Calculated properties

antipolar Pbca Hf0.5Zr0.5O2 (210) slab in vacuum (8 cation layers), indexed on a 10.0 × 5.2 × 5.1 Å cell, Hf and Zr in alternate planes, with 6 H2O taken up on each face per 73 Å² cell | r2SCAN+rVV10 (remark: not checked against measurements; sensitive to the arrangement of H) | effective co-ordination number of cation layer 1, counting inwards from the face whose vacuum level is higher 6.8 | effective co-ordination number of cation layer 2, counting inwards from the face whose vacuum level is higher 6.8 | effective co-ordination number of cation layer 3, counting inwards from the face whose vacuum level is higher 6.8 | effective co-ordination number of cation layer 4, counting inwards from the face whose vacuum level is higher 6.9 | effective co-ordination number of cation layer 5, counting inwards from the face whose vacuum level is higher 6.9 | effective co-ordination number of cation layer 6, counting inwards from the face whose vacuum level is higher 6.8
O vacancy near the interface of a-HfO2 on ML WSe2, 6.3 Å into the amorphous HfO2 from interface 1, total charge 0, reaction: among the atoms of the O vacancy + H2, a step that breaks Hf-O, Hf-O, Hf-O and Hf-H and forms Hf-H and Hf-O | r2SCAN+rVV10 (remark: one path at one site in one model; a more direct path may be much lower; the H2 is bound to the site; a doubtful saddle; no saddle lies above both ends; more than one step, with one saddle converged; not checked against measurements) | barrier height for the reverse reaction 1.56 eV
CTi (space group Fm-3m), scandium diffusion via vacancies, on Ti's site, paired with a vacancy of Ti | RPBE on r2SCAN geometries (remark: not checked against measurements; an upper bound; a lower path may be missing; activation energies built on it missed their lab check) | 3D migration barrier 6.00 eV | peak energy of the highest impurity–vacancy exchange step, measured from the most strongly bound impurity–vacancy pair 3.63 eV
amorphous In-Ga oxide (In:Ga = 2:1), In atom (bonded to 6 O at 2.07 to 2.29 Å), defect-free, quenched sample 5 | r2SCAN with semicore states (remark: such values missed their lab check, which had only other elements; a learned potential made the glass) | ¹¹⁵In NQCC (C_Q) -190 MHz
molecular O2 at an interstitial site in a-Ga-Zn-O (Ga:Zn atomic ratio 5:1), at a site beside a void where it rests at charge 0 as a triplet O2 molecule, with O bonded to no metal, and O bonded to no metal, Fermi level at the conduction band minimum, against O2 gas | DD-PBE0 (remark: a learned potential made the glass; not checked against measurements, and a related check on crystals missed; without dispersion; one site in one model) | formation energy at charge 0 1.30 eV | formation energy at charge -1 -0.12 eV | formation energy at charge -2 -1.71 eV
glassy InGaZnO4, In atom (bonded to 6 O; 3.64 Å from the defect) at an O vacancy holding one H (charge -1; as H on metal; the missing O was bonded to 1 In and 2 Ga; nearest metals Ga at 1.7 Å, Ga at 1.8 Å, In at 2.4 Å, Zn at 2.8 Å and Zn at 3.2 Å) | HSE06 on r2SCAN geometries (remark: such values missed their lab check, which had only other elements; a learned potential made the glass; metals trap two of the electrons, and in HSE06 such forms are almost never as stable as charge +1) | ¹¹⁵In NQCC (C_Q) -142 MHz
aqueous Sn-O scission with HF as the etching species (Sn(OH)2F-OSn(OH)3 cluster for SnO2), 3 further explicit waters, etchant at 1 mol/L, a path on which the metal first binds the new group | ωB97M-V/SMD//B3LYP-D4 (remark: this method missed its lab check; the change with temperature is unreliable; the metal has fewer neighbors than in many solids, so may react far more easily than its film; the metal may hold too few waters; ωB97M-V's barriers on metals are below measured ones; forms with a further bridge, which can be much lower, were left out) | activation free energy at 80 °C (largest rise from the reactants or any earlier minimum) 54.3 kJ mol⁻¹ | log10 of the Eyring rate constant per bond (s⁻¹) at 80 °C and 1 M etchant 4.8
NW (space group Pm-3m), bromine interstitial, Br takes a site of N and pushes that atom out, under 1 bar of Br2, if no compound forms | r2SCAN+rVV10 on rescaled r2SCAN geometries (remark: not checked against measurements; the lowest interstitial has a host atom off its site, which may take a high barrier to reach; in the undisturbed crystal it would dissolve less, bind to vacancies much more strongly and perhaps move faster; the small cell strains the interstitial, raising its energy) | base-10 logarithm of the solid solubility of bromine at 100 °C in atoms per matrix atom -73.3 | base-10 logarithm of the solid solubility of bromine at 400 °C in atoms per matrix atom -42.4 | base-10 logarithm of the solid solubility of bromine at 800 °C in atoms per matrix atom -28.1
antipolar orthorhombic (Pbca) Hf0.5Zr0.5O2 with Ba on 6.25% of the cation sites and compensating vacancies on 3.12% of the O sites, clamped to the polar phase's (111) plane at 0% biaxial strain, in its own lowest orientation, one quasi-random Hf15Zr15Ba2O62 cell | r2SCAN+rVV10 | average volume per cation 34.06 Å3 | σ∥ (mean in-plane stress, tensile positive) 1.0 GPa
amorphous WO3, reaction W-O + NH3 → W-NH2 + H-O of one molecule with one W-O bond, at one 1.93 Å bond picked as typical, with the attacked W bonded to 6 O, and the leaving O to 2 W at an angle of 109° to the bond | PBE0-D3(BJ) on r2SCAN+rVV10 geometries (remark: not checked against measurements; a learned potential made the glass; its cells are open ones, with large voids; the search is unsure in glasses with a metal) | E(pre-reaction complex) − E(empty glass) − E(free molecule) -0.76 eV
gaseous Nb(O)H(OiPr)2, name: hydridodiisopropoxooxoniobium | B2GP-PLYP-D3(BJ)//ωB97X-D3(BJ) (remark: not checked against measurements) | vertical IE 10.32 eV | adiabatic ionization potential with rearrangement of the cation 7.18 eV | AEA 0.33 eV | VDE (anion) 1.10 eV
sinoite (N2OSi2), nickel substituting for silicon, net spin 4 μB at charge 0 and 3 μB at charge -1 | DD-r2SCAN + one-dimensional multiphonon theory with HSE06 coupling (remark: the spin is unsure; from an extrapolated curve; such values missed their lab check badly, and real capture can be far faster) | σp(T = 300 K) for direct multiphonon capture of a hole at a defect of charge -1 9.8e-16 cm²